Simulation summary

formula; symmetry; system; method; calculated band gap [eV]; experiment
molybdenum monoboride; -; slab cut parallel to the (100) plane, thickness of about 8 Å, with substitution of the outermost Mo by Fe; hybrid DFT (HSE06); 0.0; -
Ga2Ti2O7; P21/c; (0 1 0)-oriented surface, 9.8 Å thick; r2SCAN+D3(BJ)-ATM; 3.1; -
tetragonal TlS; I4/mcm; (101) surface, 10.2 Å film; DFT (PBEsol); 1.0; bulk TlS (I4/mcm): band gap 0.9 eV
CuAg2AsS4; C2; -; HSEsol; 1.3; -
LuCuIn; P-62m; -; hybrid DFT (HSE06); 0.0; -
AuAl; Pnma; -; hybrid DFT (HSE06); 0.0; AuAl (monoclinic B31, P21/m): band gap 0 eV (metallic, no gap)
BiSb3O2S4; Cm; -; DFT (PBEsol); 1.1; -
BaPdP; P-6m2; -; hybrid DFT (HSE06); 0.0; -
ScAlN2; P4/nmm; -; optB88-vdW; 0.3; -
Sr6Rh2Ag; P-31m; (10-11) surface, 9.5 Å film; hybrid DFT (HSE06); 0.0; -
YHOS; P21/m; (0 1 0)-oriented surface, 5.8 Å thick; HISS; 4.1; -
BaAgZn2; R3m; -; HISS; 0.0; -